Calculated properties

non-polar orthorhombic (Pbcn) HfO2 with Sr on 6.25% of the cation sites and compensating vacancies on 3.12% of the O sites, with the dopants filling adjacent cation planes in turn, normal to the polar phase's c axis, stress-free, Hf30Sr2O62 cell by HSE06 on r²SCAN+rVV10 geometries (remark: not checked against measurements) -> HOMO offset relative to the polar orthorhombic Pca2_1 phase, with levels aligned at the anions -0.25 eV, anion-aligned conduction band edge, with the polar Pca21 phase's conduction band edge as zero -0.48 eV
SiH3Cl adsorbed on the Si-terminated Mo3Si(110) surface pre-covered by 17.7 F nm⁻², surface cell area 1.35 nm² by r²SCAN+rVV10//rev-vdW-DF2 (remark: the same calculation in rev-vdW-DF2 missed its lab check on clean surfaces; the surface itself rearranges) -> adsorption energy (negative values indicate binding) -0.28 eV
beta-gallium sesquioxide (C2/m), vanadium replacing Ga, charge +1, spin 1/2, on the Ga site with 6 O at a mean 2.00 Å, about Cs symmetry, nucleus: Ga with 6 O at 1.92 to 2.15 Å, 3.15 Å from the atom with the most spin, mean of 2 alike by PBEsol on HSE06 geometries (remark: the isotropic part lacks core polarization) -> isotropic hf interaction constant a of ⁶⁹Ga 6.61 MHz, ⁶⁹Ga anisotropic hyperfine parameter b (A∥ = a + 2b) 0.59 MHz
Li-doped CdTe (F-43m, 4.5×10²⁰ cm⁻³, 3.12% of Cd sites substituted), host at its undoped r2SCAN+rVV10 lattice constants, with regularly spaced neutral dopants by r2SCAN meta-GGA (remark: not checked against measurements) -> change in Fermi level penetration into the valence band caused by the spin–orbit interaction (undoped host, rigid-band model, matched hole concentration) 0.107 eV